DFT results

| compound | symmetry | functional | result |
|---|---|---|---|
| Nb2Se5 | C2/c, No. 15 | DFT-PBEsol | shear modulus (Hill average) 26.94 GPa; Young's modulus (Hill average) 67.94 GPa; Poisson's ratio (Hill average) 0.261; longitudinal speed of sound in a polycrystal 3.723 km/s; transverse speed of sound in a polycrystal 2.117 km/s; elastic Debye temperature 246.7 K |
| Al2Ga2TiO8 | C2/m | SevenNet-0 (machine-learned potential) | shear modulus (Hill average) 68.51 GPa; Young's modulus (Hill average) 178.9 GPa; highest zone-centre vibration of the computed cell 792.2 cm⁻¹; energy of mixing from Ga4TiO8 and Al4TiO8 in the C2/m structure 3.345 meV/atom; Poisson's ratio (Hill average) 0.306; longitudinal speed of sound in a polycrystal 7.607 km/s |
| CsK2InCl6 | R3, No. 146 | DFT-PBEsol | shear modulus (Hill average) 5.23 GPa; Young's modulus (Hill average) 14.12 GPa; elastic constant C11 24.62 GPa; elastic constant C12 15.16 GPa; elastic constant C13 11.90 GPa |
| Ti3PtS4Se2Te2 | P1, No. 1 | r2SCAN+D3(BJ) | shear modulus (Hill average) 20.39 GPa; Young's modulus (Hill average) 50.94 GPa; Poisson's ratio (Hill average) 0.249 |
| YSi2TaO8 | I-4 | PET-OMAD-S (machine-learned potential) | shear modulus (Hill average) 101.6 GPa; Young's modulus (Hill average) 265.1 GPa; elastic constant C11 416.6 GPa; elastic constant C12 184.4 GPa; elastic constant C13 142.7 GPa; elastic constant C33 307.0 GPa |
| VPd | P4/mmm | MACE-MPA-0 (machine-learned potential) | shear modulus (Hill average) 77.76 GPa; Young's modulus (Hill average) 203.8 GPa; elastic constant C11 320.5 GPa; elastic constant C12 82.84 GPa; elastic constant C13 128.5 GPa; elastic constant C33 290.6 GPa |
| Ba3AlO5 | I4/mcm, No. 140 | MACE-MPA-0 (machine-learned potential) | shear modulus (Hill average) 16.82 GPa; Young's modulus (Hill average) 46.58 GPa; elastic constant C11 98.47 GPa; elastic constant C12 54.70 GPa; elastic constant C13 49.72 GPa; elastic constant C33 102.1 GPa |
| ZnGa2Se2 | R-3m | PET-OMat-S (machine-learned potential) | shear modulus (Hill average) 6.85 GPa; Young's modulus (Hill average) 17.20 GPa; Poisson's ratio (Hill average) 0.255 |